Calculated properties

Sc2ZnGeN4 (space group I-4) / HSE / calculated band gap: 4.0 eV
AgPbInS3 (space group Cm) / PET-OMat-S (machine-learned potential) / mean atomic volume: 28 Å^3/atom
Hf2Pt2ZnHg (space group C2/m), +1.6% biaxial strain in the (001) plane / TM / DOS within ~0.2 eV of E_F: 0.377 states/eV per atom / energy relative to the unstrained structure: 7.378 meV atom⁻¹ / average in-plane normal stress (+ tensile, − compressive): 4.130 GPa
PtAg3 (space group Pm-3m), at 4 GPa / SevenNet-l3i5 (machine-learned potential) (remark: without LO-TO splitting) / highest Γ-point phonon frequency: 176 cm^-1
HgScAu2Si2 (space group Amm2) / r²SCAN / cell parameter a: 7.188 Å / cell length b: 4.214 Å / cell parameter along the c axis: 7.321 Å / theoretical density: 10.42 g/cm^3 / nearest-neighbor distance averaged over all atoms: 2.628 Å / Hg–neighbour distance averaged over the 14 closest atoms: 3.220 Å
K2PtAs2 (space group Cmcm) / MACE-MPA-0+D3(BJ) (machine-learned potential) (remark: doubtful: it relaxed to a cell whose proportions differ from the given one's by over 8%) / E_f: -0.5 eV atom⁻¹
MgLaCuP2 (space group P3m1), -0.8% biaxial strain in the (11-20) plane / r²SCAN / energy relative to the unstrained structure: 1.379 meV atom⁻¹ / average in-plane normal stress (+ tensile, − compressive): -1.351 GPa
HfMoInN (space group P-3m1) / HSE / mean atomic volume: 16 Å^3/atom
AuNi3 (space group Pm-3m) / HSE / mean atomic volume: 13 Å^3/atom
Al5As2P3 (space group R3m), -0.75% biaxial strain in the (0001) plane / r²SCAN / cell parameter a: 3.900 Å / cell parameter along the c axis: 48.31 Å / theoretical density: 2.956 g/cm^3 / nearest-neighbor distance averaged over all atoms: 2.387 Å / shortest bond length from Al to its first coordination sphere: 2.372 Å / longest center-to-vertex distance in the Al coordination polyhedron: 2.453 Å
BaAuInGa2 (space group Imm2) / r²SCAN / total EPC strength λ: 0.525 / average distance an electron travels between collisions at 300 K: 7.348 nm
ZrPbO4 (space group I4_1md) / M06-SX / calculated lowest direct bandgap: 3.002 eV
MgPtNiZn (space group I-4m2) / r²SCAN / phonon-induced electrical resistivity parallel to the basal plane at 300 K: 6.484 μΩ cm / phonon contribution to the c-axis resistivity at 300 K: 3.291 μΩ cm / total EPC strength λ: 0.168 / average distance an electron travels between collisions at 300 K: 24.62 nm
MnCo4Al2In (space group Pmmm) / WC / net magnetization: 0.6 Bohr magnetons per atom
W2Ti2S7Se (space group P3m1), +3% biaxial strain in the (0001) plane / HSE06+D3(BJ) / calculated band gap: 0.0 eV
ScRuNiGa (space group F-43m) / PET-OMat-S (machine-learned potential) / incompressibility: 153 GPa
CuGePAs (space group R3m) / PET-OMat-S (machine-learned potential) / VRH shear modulus G: 25.41 GPa / VRH Young's modulus: 68.12 GPa / second-order elastic constant C11: 111.8 GPa / second-order elastic constant C12: 65.02 GPa / second-order elastic constant C13: 40.45 GPa / second-order elastic constant C33: 124.4 GPa
LiYS2 (space group P3m1) / v2-sregTM / harmonic average of the effective mass of holes over crystal directions: 0.634 m_e
MnBeZn2O4 (space group I-42m), -2.4% uniaxial strain along [110] / HSE (remark: without LO-TO splitting) / highest Γ-point phonon frequency: 672 cm^-1
Ga2Al3N3P2 (space group R3m), at 7.5 GPa / GGA-PBEsol / DOS within ~0.2 eV of E_F: 0.114 states/eV per atom
FeRh2In (space group P4/mmm) / AM05 / net magnetization: 1.1 Bohr magnetons per atom
BaCu2TiO3Se (space group P1) / r2SCAN+D3(BJ)-ATM (remark: without LO-TO splitting) / highest Γ-point phonon frequency: 711 cm^-1
Sc4Ir (space group P-1) / GGA-PBEsol / DOS within ~0.4 eV of E_F: 1.116 states/eV per atom / Γ-point frequency of the computational cell's topmost phonon branch: 257.4 cm^-1
GaAl2P3 (space group Immm), on the lattice of GaAl2As3 / HSE / calculated band gap: 0.0 eV
Ti3InN (space group Pm-3m), -2% biaxial strain in the (001) plane / GGA-PBEsol / mean atomic volume: 14 Å^3/atom
TaW3Mo4 (space group Pmmm) / SCAN+rVV10 / mean atomic volume: 16 Å^3/atom
Ga2AlNP2 (space group I-4m2), -3.6% biaxial strain in the (001) plane / GGA-PBEsol / mean atomic volume: 16 Å^3/atom
ZrIrCoAl (space group F-43m) / TPSS (remark: doubtful: it includes the strain energy of another functional's geometry) / E_f: -0.7 eV atom⁻¹
Hf4RhPd (space group P4/mmm) / HSE / mean atomic volume: 19 Å^3/atom
CoCuAl2 (space group Imm2) / GGA-PBEsol / incompressibility: 159 GPa
Be5Zr (space group P6/mmm) / rSCAN / E_f: -0.3 eV atom⁻¹
zinc-blende ZnO, +0.8% biaxial strain in the (110) plane / Tersoff (force field) / energy relative to the unstrained structure: 1.132 meV atom⁻¹ / average in-plane normal stress (+ tensile, − compressive): 2.005 GPa